With r²SCAN+rVV10, we obtain for PtO$_2$(O$_2$) (C2/m) an electron mass (along b) of 2.2 m_e, an electron mass (at 5° from a) of 2.3 m_e and an electron mass (at 5° from the normal to the ab plane) of 6.6 m_e.

With r²SCAN, we obtain for Rb$_2$Ga$_4$O$_7$ (rubidium gallium oxide) (P$\bar{3}$1m) an electron mass (in the ab plane) of 0.29 m_e and an electron mass (along c) of 0.32 m_e.